Calculated properties

We ran PBEsol on PtIr3Eu2 [R-3m, No. 166] and found that its volume is 18.1 Å³/atom.

When Zr2TiSe3Te3 [Cm] is calculated with r2SCAN+D3(BJ)+SOC, the N(E) within ~0.2 eV of EF is 0.205 states/eV per atom.

When the (100) surface plane of NiIrSrSb2 [P4/nmm, No. 129] (film 6.8 angstroms in thickness) is calculated with r2SCAN, the ⟨dNN⟩ is 2.674 Å, the vertical distance between the film's topmost and bottommost nuclei is 5.068 Å and the min. internuclear distance is 2.429 Å.

When a Sb(Sc) center in Sc4C3 [I-43d, No. 220] (1 out of 16) is calculated with PBEsol, the calculated width of the largest electronic gap close to EF is 0.497 eV and the calculated highest occupied to lowest unoccupied eigenvalue gap is 0.497 eV.

We ran r2SCAN+rVV10 on a neutral V(Ni) center in Ni2PtB [Cmcm, No. 63] (vs. pure elements, 24 atoms/cell) and found that its formation energy E_f is 1.08 eV.

We ran PET-MAD-S 1.6 (machine-learned potential) on AlGa4InSb6 [Cm, No. 8] and found that its Debye temperature ΘD from the average sound velocity is 243.5 K.

We ran HISS on δ-Al3Pd2 and found that its N(E) within ~0.4 eV of EF is 0.194 states/eV per atom.

We ran r2SCAN on SrAu2SiSe4 [I222] and found that its enthalpy of formation is -0.80 eV atom⁻¹.

We ran PET-OMat-S (machine-learned potential) on a neutral V(Ca) center (3-fold site) in Ca5SbP2 [I4/mcm, No. 140] (vs. pure elements, 32 atoms/cell) and found that its formation energy E_f is 1.89 eV.

When GdGa3O6 [C2/m] is calculated with SevenNet-0 (machine-learned potential), the GH is 52.85 GPa, the E_VRH is 138.3 GPa, the maximum phonon frequency at Γ (simulation cell) is 723.3 1/cm, the νH is 0.308, the speed of sound (longitudinal, polycrystalline) is 5.667 km s⁻¹ and the polycrystalline shear wave velocity is 2.985 km s⁻¹.

When In3NiPt2La3 [P-62m, No. 189] is calculated with PET-OMat-S (machine-learned potential), the second-order elastic constant C44 is 39.55 GPa, the νH is 0.324, the speed of sound (longitudinal, polycrystalline) is 3.584 km s⁻¹, the polycrystalline shear wave velocity is 1.829 km s⁻¹ and the Debye temperature ΘD from the average sound velocity is 212.1 K.

When Sn6CuAu2Ni3 [P-31m, No. 162] is calculated with r2SCAN+rVV10, the enthalpy of formation is -0.18 eV atom⁻¹.